At the PET-OMat-S (machine-learned potential) level, Ca3Zn3BiP2H3 [R3] shows a formation enthalpy of -0.57 eV atom⁻¹.

At the PBEsol level, Sr2Ag2HfSe5 [C2/m] shows a formation enthalpy of -1.22 eV atom⁻¹.

According to PBEsol, Ca2AuP [Fm-3m] has a formation enthalpy of -0.92 eV atom⁻¹.

At the PBEsol level, ZrW2N3 [R32] shows a formation enthalpy of -0.85 eV atom⁻¹.

According to HSE06, Mg3Zn3S2Te4 [P3m1] has a formation enthalpy of -0.90 eV atom⁻¹.

At the PET-OMAD-S (machine-learned potential) level, MgZr2In [Fm-3m] shows a formation enthalpy of -0.13 eV atom⁻¹.

According to r2SCAN, HfScInAl [I4/mmm] has a formation enthalpy of -0.38 eV atom⁻¹.

At the HSE06 level, BaSrAg2Se3 [Cm] shows a formation enthalpy of -1.35 eV atom⁻¹.

At the PBEsol level, TiW2NbC2 [Pm] shows a formation enthalpy of -0.45 eV atom⁻¹.

According to HSE06, SnSi4GeC4 [Cm] has a formation enthalpy of 0.20 eV atom⁻¹.

According to HSE06, Au5ZnAl2 [Cmmm] (remark: doubtful: it includes the strain energy of another functional's geometry) has a formation enthalpy of -0.27 eV atom⁻¹.

According to PET-OMAD-S (machine-learned potential), KInS2 [R-3m] has a formation enthalpy of -0.95 eV atom⁻¹.

At the PBEsol level, Rb2SeI6 [Fm-3m] shows a formation enthalpy of -0.91 eV atom⁻¹.

At the r²SCAN+rVV10 level, Ta4ZnPd5 [Cmmm] shows a formation enthalpy of -0.24 eV atom⁻¹.

According to PET-OMat-S (machine-learned potential), Ba2SrPbSe4 [P2/m] has a formation enthalpy of -1.67 eV atom⁻¹.

According to HSE06, MoIr7 [Fm-3m] has a formation enthalpy of -0.14 eV atom⁻¹.

At the r2SCAN level, VFeF6 [R-3] shows a formation enthalpy of -2.96 eV atom⁻¹.

At the HSE06 level, Nb3RuMo4 [P4/mmm] shows a formation enthalpy of -0.03 eV atom⁻¹.

According to RPA@r²SCAN, AlB2-type CaSi2 has a formation enthalpy of -0.21 eV atom⁻¹. Measurements on CaSi2 (R-3m) find a formation enthalpy of -151.04 kJ/mol.

At the RPA@PBEsol level, FeMnNi [I4mm] (remark: doubtful: it includes the strain energy of another functional's geometry) shows a formation enthalpy of 0.10 eV atom⁻¹.

At the r²SCAN+D4 level, InGa3PAs3 [Amm2] shows a formation enthalpy of -0.40 eV atom⁻¹.

At the PBEsol level, Na2MgZnAs2 [P-4m2] shows a formation enthalpy of -0.52 eV atom⁻¹.

At the HSE06 level, HfZrCN [P4/mmm] (remark: doubtful: it includes the strain energy of another functional's geometry) shows a formation enthalpy of -1.53 eV atom⁻¹.

According to SOGGA, Zr4PdAg [P4/mmm] has a formation enthalpy of -0.30 eV atom⁻¹.